Computed values

amorphous In-Ga oxide (In:Ga = 2:1), In atom (bonded to 5 O; 3.47 Å from the defect) at interstitial H (charge -1; as H on metal; nearest metals Ga at 1.6 Å, In at 2.3 Å, In at 2.9 Å, In at 3.5 Å and In at 3.6 Å); LAK on r2SCAN geometries (remark: such values missed their lab check, which had only other elements; a learned potential made the glass; usually not the lowest form at this charge; includes a lasting rearrangement of the glass); ¹¹⁵In quadrupole coupling C_Q (eQV_zz/h): 190 MHz
amorphous In2O3, In atom (bonded to 6 O at 2.10 to 2.29 Å) (the lower in coupling of 2 such), no defects, quench #7; r²SCAN (remark: such values missed their lab check, which had only other elements; a learned potential made the glass); ¹¹⁵In quadrupole coupling C_Q (eQV_zz/h): 93 MHz; asymmetry parameter of the nuclear quadrupole interaction: 0.77
amorphous phase of In-Ga-Zn-O with 3:2:1 cation stoichiometry, In atom (bonded to 5 O and 1 H; to 6 O without the defect; 1.96 Å from the defect) at an O vacancy holding one H (charge +1; as H on metal; the missing O was bonded to 1 In, 2 Ga and 1 Zn; nearest metals Ga at 1.8 Å, In at 2.0 Å, Ga at 2.6 Å, Zn at 3.1 Å and Ga at 3.2 Å); LAK on r2SCAN geometries (remark: such values missed their lab check, which had only other elements; a learned potential made the glass); ¹¹⁵In quadrupole coupling C_Q (eQV_zz/h): 191 MHz
indium zinc oxide (amorphous, 5 In per 1 Zn), In atom (bonded to 5 O and 1 H; to 5 O without the defect; 1.90 Å from the defect) at interstitial H (charge -1; as H on metal; nearest metals In at 1.8 Å, In at 1.9 Å, Zn at 2.2 Å, Zn at 3.5 Å and In at 3.5 Å); LAK on r2SCAN geometries (remark: such values missed their lab check, which had only other elements; a learned potential made the glass; usually not the lowest form at this charge); ¹¹⁵In quadrupole coupling C_Q (eQV_zz/h): -212 MHz
amorphous phase of In-Ga-Zn-O with 10:1:1 cation stoichiometry, In atom (bonded to 5 O; 3.66 Å from the defect) at an O vacancy (charge +2; the missing O was bonded to 2 In and 1 Zn; nearest metals In at 2.4 Å, Zn at 2.5 Å, In at 2.6 Å, In at 3.3 Å and In at 3.6 Å); HSE06 on r2SCAN geometries (remark: such values missed their lab check, which had only other elements; a learned potential made the glass; the structure isn't a minimum in HSE06; includes a lasting rearrangement of the glass); ¹¹⁵In quadrupole coupling C_Q (eQV_zz/h): 103 MHz
indium zinc oxide (amorphous, 2 In per 1 Zn), In atom (bonded to 6 O; 3.85 Å from the defect) at interstitial H (charge -1; as a hydroxyl; nearest metals In at 2.4 Å, In at 2.7 Å, In at 2.7 Å, In at 3.3 Å and In at 3.4 Å); HSE06 on r2SCAN geometries (remark: such values missed their lab check, which had only other elements; a learned potential made the glass; it may ionize in a larger cell; metals trap two of the electrons, and in HSE06 such forms are almost never as stable as charge +1; the sign means little, as η is near 1); ¹¹⁵In quadrupole coupling C_Q (eQV_zz/h): -185 MHz
indium gallium oxide (amorphous, 1 In per 2 Ga), In atom (neighbours O at 2.07, 2.08, 2.09, 2.10 and 2.59 Å; nearest metal Ga at 3.14 Å; 2.73 Å from the defect) at interstitial H (charge +1; as a hydroxyl; nearest metals Ga at 2.3 Å, Ga at 2.7 Å, In at 2.7 Å, Ga at 2.8 Å and Ga at 2.9 Å); HSE06 on r2SCAN geometries (remark: such values missed their lab check, which had only other elements; a learned potential made the glass; includes a lasting rearrangement of the glass; the sign means little, as η is near 1); ¹¹⁵In quadrupole coupling C_Q (eQV_zz/h): -214 MHz; asymmetry parameter of the nuclear quadrupole interaction: 0.94
indium gallium oxide (amorphous, 3 In per 1 Ga), In atom (bonded to 6 O at 2.07 to 2.52 Å), no defects, quench #7; r²SCAN (remark: such values missed their lab check, which had only other elements; a learned potential made the glass); ¹¹⁵In quadrupole coupling C_Q (eQV_zz/h): -165 MHz; asymmetry parameter of the nuclear quadrupole interaction: 0.78
amorphous InGaZnO4 of low density (5.24 g/cm³), In atom (bonded to 4 O; 3.73 Å from the defect) at an O vacancy with one H 4.2 Å away (charge -1; as H on metal; the missing O was bonded to 2 In and 1 Zn; the metals nearest to the vacant site are In at 1.6 Å, In at 1.8 Å, Zn at 2.2 Å, Zn at 2.6 Å and In at 3.4 Å); LAK on r2SCAN geometries (remark: such values missed their lab check, which had only other elements; a learned potential made the glass; metals trap two of the electrons, and in HSE06 such forms are almost never as stable as charge +1); ¹¹⁵In quadrupole coupling C_Q (eQV_zz/h): 260 MHz
indium gallium oxide (amorphous, 1 In per 1 Ga), In atom (bonded to 6 O; to 5 O without the defect; 3.65 Å from the defect) at an O vacancy with one H 2.1 Å away (charge -1; as H on metal; the missing O was bonded to 3 Ga; the metals nearest to the vacant site are Ga at 1.7 Å, In at 1.7 Å, Ga at 2.7 Å, Ga at 3.3 Å and Ga at 3.4 Å); r²SCAN (remark: such values missed their lab check, which had only other elements; a learned potential made the glass; metals trap two of the electrons, and in HSE06 such forms are almost never as stable as charge +1; includes a lasting rearrangement of the glass); ¹¹⁵In quadrupole coupling C_Q (eQV_zz/h): 155 MHz; asymmetry parameter of the nuclear quadrupole interaction: 0.68